Calculated properties

- YScN2 [#59], +1.5% equibiaxial strain in (001): HSE theoretical VBM–CBM gap 0.93 eV
- Na2SnMg2Te4 [C2/m]: GGA-PBEsol volume per atom 30.9 Å^3/atom